Calculated properties

CsIn3 [I-4m2], -1.5% uniaxial strain along [001], other dimensions held
functional: DFT (r2SCAN)
elastic strain energy: 1.589 meV/atom
uniaxial normal stress (compression negative): -0.915 GPa

chalcopyrite CuInTe2, -2.25% uniaxial deformation along [001], cell otherwise fixed
functional: DFT-PBEsol
elastic strain energy: 3.418 meV/atom
uniaxial normal stress (compression negative): -1.580 GPa

ordered In0.25Ga0.75Te0.5Se0.5 [Cm], -3% uniaxial deformation along [010], cell otherwise fixed
functional: r2SCAN+D3(BJ)
elastic strain energy: 7.253 meV/atom
uniaxial normal stress (compression negative): -2.652 GPa

ordered Sn0.6Ge0.1Si0.3 [R3m], (0001) plane strained biaxially by -1.5%
functional: DFT-PBEsol
elastic strain energy: 4.088 meV/atom
mean biaxial stress (tension positive): -1.537 GPa

ordered In0.6Al0.4P0.4Sb0.6 [R3m], +1.2% uniaxial deformation along [1-100]
functional: DFT (r2SCAN)
elastic strain energy: 1.013 meV/atom
uniaxial normal stress (compression negative): 0.954 GPa

Pt-Ni-Co compound Pt5Ni4Co [P4/mmm], shear strain of +1.8% between the [110] and [001] directions
functional: PET-OMat-S (machine-learned potential)
elastic strain energy: 1.501 meV/atom
τ: 1.997 GPa

Ba2SnTe3 [C2/c], -0.75% biaxial strain in the (001) plane
functional: MACE-MPA-0 (machine-learned potential)
elastic strain energy: 0.803 meV/atom
mean biaxial stress (tension positive): -0.420 GPa

titanium gallium carbide Ti4GaC3 [P63/mmc], +2% (0001) biaxial strain, out-of-plane dimension fixed
functional: PET-OMAD-S (machine-learned potential)
elastic strain energy: 12.41 meV/atom
mean biaxial stress (tension positive): 8.169 GPa

ordered Ba0.5Sr0.5Co2P4 [P4/mmm], +3% (001) biaxial strain, out-of-plane dimension fixed
functional: DFT-PBEsol
remark: doubtful
elastic strain energy: 23.54 meV/atom

ordered Mg1.5Zn0.5VO4 [R-3m], +2.4% uniaxial deformation along [0001], cell otherwise fixed
functional: MACE-MPA-0 (machine-learned potential)
elastic strain energy: 4.883 meV/atom
uniaxial normal stress (compression negative): 5.908 GPa

Sn3SeTe2 [I4/mmm], +1.5% uniaxial deformation along [001], cell otherwise fixed
functional: DFT (r2SCAN)
elastic strain energy: 2.477 meV/atom
uniaxial normal stress (compression negative): 1.705 GPa

yttrium copper selenide Y3CuSe6 [P-1], +3% uniaxial deformation along [001]
functional: hybrid DFT (HSE06)
elastic strain energy: 4.299 meV/atom
uniaxial normal stress (compression negative): 1.771 GPa

thorium iron silicide ThFe2Si2 [I4/mmm], -1.2% uniaxial deformation along [100]
functional: PET-OMat-S (machine-learned potential)
elastic strain energy: 1.469 meV/atom
uniaxial normal stress (compression negative): -2.408 GPa

Ti2CN [C2/m], +3% uniaxial strain along [100], other dimensions held
functional: GFN1-xTB (tight binding)
elastic strain energy: 11.61 meV/atom
uniaxial normal stress (compression negative): 11.58 GPa

lanthanum indium bismuth selenide LaIn2BiSe4 [P2/m], (010) plane strained biaxially by +2.4%
functional: MACE-MPA-0 (machine-learned potential)
elastic strain energy: 6.557 meV/atom
mean biaxial stress (tension positive): 1.355 GPa

V-W-Mo-Mn compound VWMoMn [P42/mmc], +1% uniaxial deformation along [001], cell otherwise fixed
functional: MACE-MPA-0 (machine-learned potential)
elastic strain energy: 1.974 meV/atom
uniaxial normal stress (compression negative): 4.370 GPa